{"formula": "Mg4LaZn8", "sg": "C2/m", "case": "Li on the Mg site (Li_Mg), 1 of 8 replaced", "xc": "DFT-r2SCAN", "energy of substitution [eV]": -0.11}
{"formula": "CuAlTe2", "sg": "I-42d", "case": "Ge on the Cu site (Ge_Cu), 1 of 8 replaced", "xc": "PET-OMat-S (machine-learned potential)", "energy of substitution [eV]": 1.68}
{"formula": "Hg2Zn2SeTe3", "sg": "Pm", "case": "I on the Se site (I_Se) (site 1 of 2), 1 of 4 replaced", "xc": "PET-MAD-S 1.6+D3(BJ) (machine-learned potential)", "energy of substitution [eV]": 0.00}
{"formula": "TaNbMo2C2", "sg": "P3m1", "case": "Sc on the Ta site (Sc_Ta), 1 of 4 replaced", "xc": "DFT-HSE06", "energy of substitution [eV]": 0.14}
{"formula": "HfFePd6", "sg": "P63/mmc", "case": "Au substituting for Pd (site 2 of 2), 1 in 24", "xc": "r²SCAN+rVV10", "remark": "doubtful: it includes the strain energy of another functional's geometry", "energy of substitution [eV]": 0.27}
{"formula": "ZrTiSe4", "sg": "P2/m", "case": "Sc substituting for Zr, 1 in 4", "xc": "HSE06+D3(BJ)", "energy of substitution [eV]": 0.00}
{"formula": "BaSrPtO3", "sg": "C2/m", "case": "P on the O site (P_O) (site 2 of 3), 1 of 18 replaced", "xc": "DFT-r2SCAN", "energy of substitution [eV]": 4.70}
{"formula": "Sn5Ge7", "sg": "P3", "case": "In on the Sn site (In_Sn) (next to 1 Ge and 3 Sn), 1 of 15 replaced", "xc": "optB88-vdW", "remark": "doubtful: it includes the strain energy of another functional's geometry", "energy of substitution [eV]": 0.23}
{"formula": "Si7CGe6", "sg": "R3", "case": "Al on the Si site (Al_Si) (site 2 of 3), 1 of 14 replaced", "xc": "DFT-r2SCAN", "energy of substitution [eV]": 0.13}
{"formula": "Ca2GdO3", "sg": "C2/m", "case": "Hf on the Ca site (Hf_Ca), 1 of 8 replaced", "xc": "DFT-PBEsol", "energy of substitution [eV]": 1.41}
{"formula": "Sc5Al3N8", "sg": "P2/m", "case": "P on the N site (P_N) (site 2 of 4), 1 of 16 replaced", "xc": "DFT-HSE06", "remark": "doubtful: it includes the strain energy of another functional's geometry", "energy of substitution [eV]": 4.56}
{"formula": "Zr2GaN", "sg": "P6_3/mmc", "case": "Nb on the Zr site (Nb_Zr), 1 of 16 replaced", "xc": "PET-OMat-S (machine-learned potential)", "energy of substitution [eV]": 0.90}
{"formula": "Zr2Cu2P3", "sg": "P-1", "case": "Sb on the P site (Sb_P) (next to 4 Cu and 3 Zr), 1 of 12 replaced", "xc": "WC", "remark": "doubtful: it includes the strain energy of another functional's geometry", "energy of substitution [eV]": 2.01}
{"formula": "Ag2GaAlSe4", "sg": "I-4", "case": "Sn substituting for Al, 1 in 4", "xc": "DFT-r2SCAN", "energy of substitution [eV]": 2.38}
{"formula": "A15 Nb3Pt", "sg": "Pm-3n", "case": "Mn substituting for Pt, 1 in 8", "xc": "SevenNet-l3i5 (machine-learned potential)", "energy of substitution [eV]": 1.50}
{"formula": "In5Al2Sb7", "sg": "Cm", "case": "Ga on the In site (Ga_In) (site 1 of 5), 1 of 15 replaced", "xc": "DFT (LDA)", "remark": "doubtful: it includes the strain energy of another functional's geometry", "energy of substitution [eV]": -0.07}
{"formula": "CeCoGe3", "sg": "I4mm", "case": "Zr on the Ce site (Zr_Ce), 1 of 5 replaced", "xc": "DFT-r2SCAN", "energy of substitution [eV]": 1.74}
{"formula": "Ga5Al2As4Sb3", "sg": "Cm", "case": "S on the As site (S_As) (site 4 of 4), 1 of 12 replaced", "xc": "optB88-vdW", "remark": "doubtful: it includes the strain energy of another functional's geometry", "energy of substitution [eV]": -0.29}
{"formula": "RuSn2", "sg": "I4/mcm", "case": "As on the Sn site (As_Sn), 1 of 16 replaced", "xc": "PET-OMAD-S (machine-learned potential)", "energy of substitution [eV]": 0.14}
{"formula": "MgTi2O5", "sg": "C2/c", "case": "Sc on the Ti site (Sc_Ti), 1 of 12 replaced", "xc": "DFT-PBEsol", "energy of substitution [eV]": 1.60}
{"formula": "Ti2Ni", "sg": "Fd-3m", "case": "Bi substituting for Ti (14-fold site), 1 in 16", "xc": "DFT-r2SCAN", "energy of substitution [eV]": 0.21}
{"formula": "Ir4InSe8", "sg": "I-4m2", "case": "Rh on the Ir site (Rh_Ir), 1 of 8 replaced", "xc": "OFR2", "remark": "doubtful: it includes the strain energy of another functional's geometry", "energy of substitution [eV]": -0.41}
{"formula": "anti-rutile Ti2N", "case": "O on the N site (O_N), 1 of 8 replaced", "xc": "DFT-r2SCAN", "energy of substitution [eV]": -1.50}
{"formula": "NaTlS3", "sg": "Cm", "case": "As on the S site (As_S) (next to 2 S), 1 of 18 replaced", "xc": "DFT-PBEsol", "energy of substitution [eV]": 0.27}